DFT results

With HSE06, we obtain for Fe in an interstitial position complexed with a substitutional Sn atom (Feᵢ–Sn_Si) in Si (charge +1, spin 3/2, about C2v symmetry, nucleus: Si with 4 Si at 2.33 to 2.36 Å, 4.8 Å from the atom with the most spin, mean of 2 alike) (remark: the isotropic part lacks core polarization) a ²⁹Si principal hyperfine coupling constant (smallest in magnitude) of -1.43 MHz, a middle principal silicon-29 HFC value by magnitude of -1.56 MHz and a largest-magnitude principal component of A(²⁹Si) of -3.19 MHz.